With a calculation of effective masses (r2SCAN on HSE06's structure, without spin-orbit coupling), we obtain for NaGe2N3 (Cmc21, no. 36) a hole mass in the lightest direction of 1.73 mₑ, a hole mass in the heaviest direction of 6.04 mₑ, a holes' distance to the next band at their edge of 0.06 eV, an electrons' least distance to the next band, among the states near their edge of 1.81 eV and a holes' least distance to the next band, among the states near their edge of 0.00 eV.

Calculations on PdCs2P2 (Cmcm, no. 63) with r2SCAN+rVV10 yield a static dielectric constant of 11.2.

Calculations on MoZnAl2 (I4/mmm) with r2SCAN yield a logarithmic mean energy of the phonons that couple of 18.1 meV, a London penetration depth without defects in r2SCAN of 70 nm, a coherence length without defects in r2SCAN of 715 nm and a product of λ and the phonons' mean square energy in r2SCAN of 207 meV².

With an independent-particle absorption spectrum (r2SCAN+rVV10, shifted to HSE06's gap), we obtain for ZnNa2S2 (Ibam, no. 72) a birefringence at 589 nm of 0.097, a refractive index at 589 nm of 2.12 and a calculated height of the onset of absorption above the band gap of 0.04 eV.

Calculations on NiAs-type scandium monotelluride (P63/mmc, no. 194) (ion: Sc, by: vacancy, directions: 1) with a learned potential (on structures that it relaxed and DFT didn't) yield a migration barrier for Sc by vacancies, by a learned potential of 1.59 eV.

Calculations on CaSrIBr3 (P21, no. 4) with r2SCAN+rVV10 yield a largest coupling of a longitudinal thickness vibration of 10.0 %, a largest longitudinal piezoelectric strain coefficient of 15.5 pC/N, a largest longitudinal piezoelectric stress coefficient of 0.63 C/m², a largest transverse coefficient e31,f of a clamped film of 0.23 C/m², a largest longitudinal piezoelectric voltage coefficient of 155.3 mV m/N and a largest harvesting figure e31,f²/ε of 0.7 GPa.

Calculations on fluorite-type platinum dialuminide with PBEsol yield a resistivity at 300 K of a square wire 8 nm wide of 16.9 μΩ cm.

Calculations on LaSiH (Cmcm, no. 63) with r2SCAN+rVV10, from the Fermi surface yield a mean plasma frequency of 2.63 eV.